Computed values

In$_3$Ga$_2$AlN$_6$ (Cm), [001]–[010] shear strain: +3.6% by PBE → total energy per atom referenced to zero strain 3.735 meV/atom, shearing stress 2.439 GPa
YScIn$_2$N$_4$ (Pmm2), uniaxial strain ε = +0.8% along [100] by PBE → total energy per atom referenced to zero strain 0.678 meV/atom, σ (uniaxial, tension positive) 2.237 GPa
Co$_3$NiSi$_8$ (Pm$\bar{3}$m), -4.5% biaxial strain parallel to (110), zero out-of-plane strain by GFN1-xTB (tight binding) → total energy per atom referenced to zero strain 67.00 meV/atom, average in-plane stress (tensile positive) -19.92 GPa
Hf6NbC4N3 (R3m), -2% biaxial strain in the (11-20) plane by PET-OMAD-S (machine-learned potential) → total energy per atom referenced to zero strain 15.11 meV/atom, average in-plane stress (tensile positive) -10.59 GPa
SrAg$_2$ (Imma), +3% biaxial strain parallel to (001), zero out-of-plane strain by PBE (remark: doubtful) → total energy per atom referenced to zero strain 11.37 meV/atom
α-PbF$_2$, (010)-plane biaxial strain: +1% by PBEsol → total energy per atom referenced to zero strain 0.736 meV/atom, average in-plane stress (tensile positive) 0.726 GPa
Pb$_4$C$_3$Ge (P$\bar{4}$m2), (001)-plane biaxial strain: +1% by r2SCAN (remark: doubtful) → total energy per atom referenced to zero strain 1.357 meV/atom
PbIn$_2$O$_4$ (Ama2), [001]–[010] shear strain: +2.25% by PET-MAD-S 1.6 (machine-learned potential) → total energy per atom referenced to zero strain 0.286 meV/atom, shearing stress 0.241 GPa